First-principles data

TiSi2C3 [P3m1]
functional: rVV10
average DOS within approximately ±0.2 eV of the Fermi level: 0.389 states/eV per atom

Bi3SbTe6, free-standing 2D crystal
functional: rSCAN
remark: doubtful: it includes the strain energy of another functional's geometry
formation energy from the elements: -0.21 eV atom⁻¹

HfMoC [P3m1]
functional: MS2
average DOS within approximately ±0.2 eV of the Fermi level: 0.560 states/eV per atom
mean carrier speed at the Fermi energy: 2.106 10⁵ m/s

ordered WS1.25Se0.75 [Cm], Cm order with 40% unlike pairs
functional: r2SCAN+D3(BJ)
energy relative to the Cm ordering with 50% unlike pairs: 3.042 meV atom⁻¹